First-principles data

formula & space group & functional & absorption of a small sphere in water (400 to 700 nm) [μm²/μm³] & absorption of a small sphere in water (700 to 1350 nm) [μm²/μm³] \\
\hline
Sr2GaAl3 & Pmm2 & r2SCAN & 15 & 6.1 \\
AgIn₅ & Cmmm & r2SCAN & 4.2 & 1.1 \\
Y2Ta2C3 & C2/m & r2SCAN & 18 & 6.3 \\
La₂Pd & Pnma & r2SCAN & 22 & 4.7 \\
Zn₁₁GaSn & C2/m & r2SCAN & 3.8 & 1.0 \\
La₄Pt₃Cu & Pmm2 & r2SCAN & 18 & 8.8 \\
TaCuSn2 & P4/nmm & r2SCAN & 9.6 & 2.8 \\
Ag₂SnSe₂ & R3̄m & r2SCAN & 7.6 & 3.3 \\